ordered AlSb0.5As0.5 (P-4m2), O-for-As substitution, alloy with ordered site occupancies by DD-RSH-CAM -> d_NN(O–Al) at q = +1 1.90 Å, off-centre displacement of the O atom at charge +1 0.65 Å, d_NN(O–Al) at q = -1 1.84 Å, off-centre displacement of the O atom at charge -1 0.91 Å